PET-OMAD-S (machine-learned potential) gives Ag<sub>6</sub>MgCl<sub>8</sub> (Fm-3m, #225) (+1.6% biaxial strain in the (110) plane) a ΔE vs. the undeformed cell of 1.373 meV/atom and a mean in-plane stress (negative in compression) of 0.648 GPa.
MACE-MPA-0 (machine-learned potential) predicts that Ni<sub>3</sub>CoSi<sub>8</sub> (Pmmm, #47) (+3.6% uniaxial strain along [001], other dimensions held) has a ΔE vs. the undeformed cell of 12.65 meV/atom and a longitudinal stress in uniaxial tension (+) or compression (−) of 8.031 GPa.
DFT (PBEsol) gives TiO<sub>2</sub> (titanium dioxide) (Fd-3m, #227) (-1.5% biaxial strain in the (110) plane) a ΔE vs. the undeformed cell of 3.197 meV/atom and a mean in-plane stress (negative in compression) of -1.306 GPa.
SevenNet-l3i5 (machine-learned potential) gives Ni<sub>3</sub>PtSi<sub>4</sub> (Pmc2<sub>1</sub>, #26) (-1% uniaxial strain along [100]) a ΔE vs. the undeformed cell of 0.315 meV/atom and a longitudinal stress in uniaxial tension (+) or compression (−) of -0.773 GPa.
PET-MAD-S 1.6 (machine-learned potential) predicts that WTaN<sub>2</sub> (P-6m2, #187) (-2.25% biaxial strain in the (10-10) plane, other dimensions held) has a ΔE vs. the undeformed cell of 24.99 meV/atom and a mean in-plane stress (negative in compression) of -18.05 GPa.
PBE+D3(BJ) predicts that Ti<sub>2</sub>SiTe<sub>6</sub> (C2/m, #12) (+1% biaxial strain in the (001) plane) (remark: doubtful) has a ΔE vs. the undeformed cell of 1.620 meV/atom.
MACE-MPA-0 (machine-learned potential) predicts that SnPt<sub>2</sub>Li (P6<sub>3</sub>/mmc, #194) (+1.5% biaxial strain in the (0001) plane) has a ΔE vs. the undeformed cell of 4.948 meV/atom and a mean in-plane stress (negative in compression) of 2.910 GPa.
r2SCAN meta-GGA predicts that ZnTe (zinc telluride) (P6<sub>4</sub>22, #181) (+0.75% biaxial strain in the (0001) plane) has a ΔE vs. the undeformed cell of 0.585 meV/atom and a mean in-plane stress (negative in compression) of 0.689 GPa.
MACE-MPA-0 (machine-learned potential) predicts that GeSi3 (Cmcm) (+4.5% uniaxial strain along [001]) has a ΔE vs. the undeformed cell of 15.18 meV/atom and a longitudinal stress in uniaxial tension (+) or compression (−) of 5.008 GPa.
MACE-MPA-0 (machine-learned potential) predicts that MoW<sub>2</sub>O<sub>9</sub> (Cmmm, #65) (+2.25% shear strain between [100] and [010]) has a ΔE vs. the undeformed cell of 5.387 meV/atom and a τ<sub>shear</sub> of 5.358 GPa.
DFT (PBE) predicts that GaInCu<sub>2</sub>Se<sub>4</sub> (I-42m, #121) (+2.25% uniaxial strain along [001], other dimensions held) has a ΔE vs. the undeformed cell of 2.626 meV/atom and a longitudinal stress in uniaxial tension (+) or compression (−) of 1.666 GPa.
DFT (PBE) gives ZnBeS<sub>2</sub> (P3m1, #156) (-1.5% biaxial strain in the (0001) plane) a ΔE vs. the undeformed cell of 4.394 meV/atom and a mean in-plane stress (negative in compression) of -2.631 GPa.
MACE-MPA-0 (machine-learned potential) predicts that Co<sub>2</sub>Fe<sub>2</sub>Mn (Fmmm, #69) (+0.75% biaxial strain in the (001) plane) (remark: doubtful: it relaxed to a cell whose proportions differ from the given one's by over 8%) has a ΔE vs. the undeformed cell of 0.941 meV/atom and a mean in-plane stress (negative in compression) of 1.734 GPa.
GFN1-xTB (tight binding) predicts that nevskite (bismuth monoselenide) (-1% biaxial strain in the (0001) plane) has a ΔE vs. the undeformed cell of 1.262 meV/atom and a mean in-plane stress (negative in compression) of -0.744 GPa.
PET-OMAD-S (machine-learned potential) gives L12 Pd3Au (Pm-3m) (+2% biaxial strain in the (110) plane, other dimensions held) a ΔE vs. the undeformed cell of 13.74 meV/atom and a mean in-plane stress (negative in compression) of 7.173 GPa.
r2SCAN meta-GGA gives AlScLa<sub>2</sub>O<sub>6</sub> (I4/m, #87) (+2% biaxial strain in the (001) plane) a ΔE vs. the undeformed cell of 8.871 meV/atom and a mean in-plane stress (negative in compression) of 5.947 GPa.
PET-MAD-S 1.6 (machine-learned potential) predicts that cubic scandium nitride (+1% biaxial strain in the (111) plane) has a ΔE vs. the undeformed cell of 3.247 meV/atom and a mean in-plane stress (negative in compression) of 4.598 GPa.
PET-OMat-S (machine-learned potential) gives GaB<sub>5</sub>N<sub>5</sub>P (P3m1, #156) (-1.2% biaxial strain in the (0001) plane) a ΔE vs. the undeformed cell of 3.796 meV/atom and a mean in-plane stress (negative in compression) of -6.640 GPa.
DFT (PBE) gives CaSrF<sub>4</sub> (R-3m, #166) (+1.5% biaxial strain in the (0001) plane) a ΔE vs. the undeformed cell of 2.193 meV/atom and a mean in-plane stress (negative in compression) of 1.578 GPa.
PET-OMAD-S (machine-learned potential) gives an isolated sheet of Sb<sub>2</sub>TaNbS<sub>8</sub> (+0.5% biaxial strain in its plane) a ΔE vs. the undeformed cell of 0.453 meV/atom and an avg. in-plane σ<sub>2D</sub> (tension > 0) of 0.374 N/m.
MACE-MPA-0 (machine-learned potential) predicts that Y<sub>2</sub>PCl<sub>3</sub> (P4/mmm, #123) (-1.5% biaxial strain in the (100) plane) has a ΔE vs. the undeformed cell of 5.962 meV/atom and a mean in-plane stress (negative in compression) of -2.425 GPa.
DFT (PBEsol) gives ilmenite NaSbO3 (R-3) (+0.5% biaxial strain in the (0001) plane) a ΔE vs. the undeformed cell of 0.484 meV/atom and a mean in-plane stress (negative in compression) of 1.404 GPa.
CHGNet 0.3.0 (machine-learned potential) predicts that LuNi<sub>2</sub>B<sub>2</sub>C (lutetium nickel borocarbide) (I4/mmm, #139) (-1.5% biaxial strain in the (001) plane) has a ΔE vs. the undeformed cell of 3.216 meV/atom and a mean in-plane stress (negative in compression) of -2.948 GPa.
r2SCAN meta-GGA gives CdCu3O4 (Pm) (+2.4% biaxial strain in the (001) plane) (remark: doubtful: it includes the strain energy of another functional's geometry) a ΔE vs. the undeformed cell of 3.273 meV/atom.